Relaxed structures from a DFT study of Si on Al's site next to a vacancy of La in LaAlO3 (R-3c)

They can include metastable forms, forms that only their symmetry keeps from distorting, and reference structures, such as a clean host or a free molecule. Many lattices were held, and may come from another functional. Learned potentials proposed many of the starting structures, and made any amorphous part.

A supercell with the defect (15 Al, 15 La, 48 O and 1 Si atoms, charge -2), relaxed in r2SCAN:
79
Lattice="0 -6.1994 8.7408 -5.3688 3.0997 8.7408 -5.3688 -3.0997 -8.7408" pbc="T T T"
Al -5.367 -3.103 -8.732
La -5.365 -3.11 -5.46
O -5.235 -4.659 -3.267
O -4.154 -2.184 -3.318
O -6.823 -2.469 -3.224
Al -5.367 -3.107 -2.195
La -5.387 -6.197 -1.098
O -3.945 -3.739 -1.122
La -2.658 -1.581 -1.099
La -8.057 -1.541 -1.096
O -6.6 -3.96 -1.036
O -5.463 -1.485 -1.047
O -4.126 -5.307 1.046
O -6.752 -0.647 1.02
O -5.235 -7.762 1.106
O -6.795 -5.551 1.133
O -7.926 -3.099 1.099
La -5.37 -3.119 1.101
O -2.603 -3.08 1.104
O -9.495 -0.928 1.121
O -4.189 -0.852 1.068
O -1.464 -0.641 1.052
Al -5.36 -6.205 2.189
Al -8.064 -1.56 2.195
Al -2.669 -1.541 2.192
O -3.911 -6.831 3.245
O -6.616 -2.198 3.237
O -1.229 -2.2 3.237
O -8.172 0.013 3.246
O -6.597 -7.1 3.33
La -8.061 -4.657 3.273
O -5.478 -4.638 3.259
La -2.679 -4.63 3.283
O -9.282 -2.448 3.331
O -3.94 -2.414 3.288
La -5.369 -0.004 3.298
O -2.799 -0.001 3.265
Al -2.693 -7.747 4.366
Al -10.727 -3.098 4.371
Al -5.369 -3.099 4.421
Al -2.678 1.536 4.373
O -4.054 -4.015 5.4
O -6.838 -3.811 5.364
O -1.426 -3.768 5.417
O -5.27 -1.496 5.388
O -4.129 0.897 5.429
O -7.937 -6.212 5.478
O -2.579 -6.209 5.499
La -5.362 -6.118 5.493
O -9.495 -4.016 5.503
La -7.973 -1.605 5.529
La -2.764 -1.598 5.53
O -6.819 0.658 5.477
Al -8.007 -4.631 6.578
Al -2.724 -4.617 6.57
Al -5.373 -0.047 6.573
O -1.262 -5.316 7.622
O -8.224 -3.1 7.644
O -2.662 -3.097 7.64
O -3.901 -0.602 7.623
O -5.468 1.571 7.63
O -3.983 -5.6 7.729
O -9.287 -5.536 7.694
O -6.61 -5.439 7.672
O -6.687 -0.761 7.686
Si -5.378 -6.156 8.723
Al -8.013 -1.568 8.722
Al -2.722 -1.579 8.728
O -5.288 -4.768 9.849
La -8.002 -4.593 9.79
La -2.735 -4.603 9.784
La -5.367 -0.098 9.771
O -6.842 -2.402 9.938
O -4.059 -2.206 9.885
Al -5.369 -3.098 10.872
O -3.934 -3.782 11.973
O -5.468 -1.553 12.023
O -6.604 -3.988 12.05
La -5.372 -3.097 14.204

A supercell with the defect (15 Al, 15 La, 48 O and 1 Si atoms, charge -2), relaxed in HSE06:
79
Lattice="0 -6.1994 8.7408 -5.3688 3.0997 8.7408 -5.3688 -3.0997 -8.7408" pbc="T T T"
Al -5.367 -3.104 -8.732
La -5.363 -3.107 -5.462
O -5.211 -4.665 -3.258
O -4.187 -2.159 -3.34
O -6.855 -2.507 -3.211
Al -5.368 -3.109 -2.197
La -5.39 -6.196 -1.098
O -3.92 -3.708 -1.136
La -2.655 -1.583 -1.1
La -8.052 -1.534 -1.096
O -5.482 -1.479 -1.054
O -6.571 -3.979 -1.016
O -4.153 -5.29 1.022
O -6.777 -0.629 1.001
O -1.495 -0.62 1.028
O -5.211 -7.773 1.12
O -6.819 -5.589 1.143
O -7.905 -3.107 1.107
La -5.371 -3.118 1.099
O -2.59 -3.085 1.114
O -9.525 -0.97 1.128
O -4.22 -0.878 1.072
Al -5.357 -6.206 2.189
Al -8.066 -1.564 2.197
Al -2.665 -1.539 2.191
O -3.879 -6.794 3.234
O -5.495 -4.629 3.246
O -6.591 -2.167 3.227
O -1.197 -2.169 3.221
O -8.196 0.023 3.229
La -8.059 -4.66 3.269
La -2.677 -4.624 3.282
O -3.913 -2.426 3.305
La -5.366 -0.004 3.297
O -2.816 0.007 3.252
O -6.564 -7.118 3.357
O -9.248 -2.469 3.355
Al -2.695 -7.745 4.363
Al -10.723 -3.097 4.37
Al -5.369 -3.1 4.417
Al -2.677 1.533 4.373
O -6.859 -3.802 5.346
O -4.07 -4.042 5.399
O -1.45 -3.744 5.395
O -5.259 -1.499 5.392
O -4.157 0.914 5.409
O -7.921 -6.221 5.488
O -2.557 -6.216 5.511
La -5.364 -6.116 5.497
O -9.521 -4.049 5.514
La -7.971 -1.61 5.532
La -2.772 -1.601 5.534
O -6.851 0.626 5.482
Al -8.009 -4.634 6.578
Al -2.721 -4.615 6.566
Al -5.376 -0.046 6.572
O -1.236 -5.284 7.614
O -8.238 -3.093 7.632
O -2.669 -3.091 7.63
O -3.882 -0.58 7.615
O -5.485 1.581 7.615
O -9.26 -5.553 7.716
O -3.967 -5.616 7.745
O -6.589 -5.422 7.667
O -6.669 -0.764 7.705
Si -5.382 -6.16 8.723
Al -8.014 -1.566 8.721
Al -2.721 -1.581 8.729
La -7.998 -4.594 9.789
La -2.745 -4.606 9.779
La -5.37 -0.102 9.768
O -5.276 -4.779 9.856
O -6.866 -2.426 9.949
O -4.077 -2.188 9.876
Al -5.369 -3.095 10.875
O -3.905 -3.755 11.961
O -5.485 -1.546 12.016
O -6.575 -4.006 12.069
La -5.374 -3.099 14.204

A supercell with the defect (15 Al, 15 La, 48 O and 1 Si atoms, charge -2), relaxed in PBEsol:
79
Lattice="0 -6.1994 8.7408 -5.3688 3.0997 8.7408 -5.3688 -3.0997 -8.7408" pbc="T T T"
La -5.368 -3.113 -5.445
Al -5.37 -6.192 -4.353
Al -8.046 -1.55 -4.373
Al -2.691 -1.552 -4.371
O -6.682 -2.458 -3.387
O -4.001 -2.494 -3.35
O -5.368 -4.801 -3.062
Al -5.366 -3.12 -2.185
O -5.366 -1.373 -1.231
La -5.368 -6.217 -1.077
La -8.056 -1.55 -1.094
La -2.682 -1.543 -1.092
O -6.723 -3.708 -0.999
O -4.052 -3.733 -0.963
O -4.075 -0.864 0.947
O -4.019 -5.567 1.027
O -6.675 -5.54 0.991
O -1.322 -0.956 1.01
O -9.37 -0.929 0.976
O -6.618 -0.885 0.974
La -5.368 -3.116 1.1
O -5.369 -7.895 1.298
O -8.022 -3.203 1.274
O -2.711 -3.204 1.274
Al -5.369 -6.201 2.201
Al -8.064 -1.541 2.194
Al -2.673 -1.543 2.196
O -5.366 -4.507 3.104
O -8.053 0.155 3.053
O -2.681 0.154 3.054
La -2.664 -4.653 3.267
La -8.07 -4.647 3.272
O -4.043 -2.169 3.337
La -5.367 -0.025 3.328
O -6.735 -6.807 3.374
O -4.053 -6.836 3.416
O -9.407 -2.158 3.39
O -6.732 -2.187 3.367
O -1.374 -2.18 3.428
Al -5.368 -3.09 4.424
O -6.738 -4.031 5.328
O -3.969 -4.008 5.309
O -9.384 -4.023 5.356
O -1.318 -4.048 5.387
O -3.991 0.641 5.386
O -6.7 0.666 5.355
La -5.37 -6.105 5.491
La -7.972 -1.592 5.526
O -5.368 -1.587 5.522
La -2.764 -1.594 5.526
O -8.05 -6.326 5.651
O -2.689 -6.326 5.652
Al -8.014 -4.629 6.574
Al -2.724 -4.63 6.577
Al -5.367 -0.047 6.57
O -8.163 -2.989 7.488
O -2.573 -2.988 7.489
O -5.37 1.685 7.452
O -9.398 -5.295 7.744
O -6.77 -0.571 7.725
O -6.714 -5.441 7.792
O -4.056 -5.421 7.765
O -1.374 -5.316 7.777
O -3.998 -0.583 7.756
Si -5.366 -6.162 8.719
Al -8.019 -1.572 8.731
Al -2.716 -1.569 8.731
Al -5.367 3.085 8.755
La -7.995 -4.588 9.788
La -2.739 -4.587 9.79
O -6.759 -2.4 9.841
La -5.37 -0.086 9.768
O -3.94 -2.421 9.87
O -5.368 -4.857 9.975
Al -5.369 -3.086 10.874
O -5.369 -1.403 11.848
O -4.069 -3.772 12.122
O -6.714 -3.747 12.091
La -5.369 -3.096 14.195

A supercell with the defect (15 Al, 15 La, 48 O and 1 Si atoms, charge -2), relaxed in RPBE:
79
Lattice="0 -6.1994 8.7408 -5.3688 3.0997 8.7408 -5.3688 -3.0997 -8.7408" pbc="T T T"
La -5.368 -3.111 -5.447
Al -5.37 -6.192 -4.354
Al -8.045 -1.551 -4.374
Al -2.691 -1.554 -4.371
O -6.67 -2.437 -3.387
O -3.992 -2.491 -3.336
O -5.372 -4.791 -3.075
Al -5.366 -3.119 -2.186
O -5.364 -1.378 -1.22
La -5.367 -6.214 -1.081
La -8.059 -1.553 -1.095
La -2.68 -1.544 -1.092
O -6.731 -3.712 -1.014
O -4.061 -3.749 -0.963
O -4.062 -0.846 0.947
O -4.008 -5.566 1.038
O -6.669 -5.525 0.989
O -1.312 -0.953 1.023
O -9.359 -0.909 0.975
O -6.611 -0.879 0.986
La -5.367 -3.116 1.101
O -5.372 -7.888 1.287
O -8.024 -3.197 1.265
O -2.712 -3.199 1.265
Al -5.37 -6.202 2.2
Al -8.065 -1.54 2.194
Al -2.672 -1.543 2.198
O -5.363 -4.514 3.113
O -8.052 0.146 3.066
O -2.676 0.145 3.066
La -2.666 -4.652 3.268
La -8.068 -4.644 3.274
O -4.053 -2.17 3.328
La -5.368 -0.021 3.324
O -4.063 -6.853 3.416
O -6.745 -6.809 3.359
O -9.419 -2.163 3.372
O -6.74 -2.2 3.369
O -1.383 -2.199 3.426
Al -5.368 -3.091 4.431
O -6.727 -4.029 5.343
O -3.964 -3.995 5.315
O -9.374 -4.004 5.358
O -1.31 -4.044 5.402
O -3.983 0.639 5.396
O -6.689 0.678 5.354
La -5.37 -6.11 5.493
La -7.971 -1.595 5.529
O -5.37 -1.598 5.537
La -2.764 -1.597 5.529
O -8.054 -6.319 5.643
O -2.692 -6.319 5.644
Al -8.009 -4.627 6.577
Al -2.73 -4.628 6.581
Al -5.367 -0.053 6.573
O -8.145 -2.996 7.498
O -2.589 -2.995 7.5
O -5.368 1.679 7.461
O -9.406 -5.295 7.732
O -6.774 -0.579 7.715
O -6.714 -5.436 7.791
O -4.073 -5.403 7.754
O -1.384 -5.328 7.777
O -4.009 -0.599 7.758
Si -5.366 -6.153 8.717
Al -8.012 -1.575 8.73
Al -2.721 -1.572 8.729
Al -5.366 3.086 8.755
La -7.997 -4.59 9.789
La -2.737 -4.589 9.791
O -6.739 -2.393 9.823
La -5.37 -0.088 9.772
O -3.943 -2.423 9.866
O -5.369 -4.846 9.966
Al -5.369 -3.088 10.867
O -5.367 -1.414 11.859
O -4.077 -3.787 12.121
O -6.725 -3.749 12.077
La -5.368 -3.097 14.197
